Simulation summary

interstitial P at the Σ7 (321)[-111] symmetric tilt grain boundary in bcc W, one P atom per 0.38 nm² of boundary, pulled along its normal at 0 K with the lateral lattice held, 60-site bicrystal 5.5 Å across at its narrowest with boundaries 13 Å apart, strain counted from the clean bicrystal's length, tension positive by DFT-PBEsol -> normal stress σn (ε = 0%) -10.5 GPa, normal stress σn (ε = 3%) 3.2 GPa, normal stress σn (ε = 6%) 14.5 GPa, normal stress σn (ε = 9%) 23.6 GPa, normal stress σn (ε = 12%) 30.0 GPa, normal stress σn (ε = 15%) 31.2 GPa
B inserted interstitially at a Σ3 symmetric tilt grain boundary in BCC Mo (boundary plane (111), tilt axis [1-10]), GB doped with 1 B per 0.17 nm², tension along z (GB normal) at 0 K, εxx = εyy = 0, 30-site bicrystal, min. width 4.5 Å, inter-GB distance 14 Å, εzz referred to the undoped bicrystal length, σzz > 0 for tension by DFT-r2SCAN (remark: not fully relaxed) -> normal stress σn (ε = 20.25%) 24.3 GPa, normal stress σn (ε = 21%) 23.4 GPa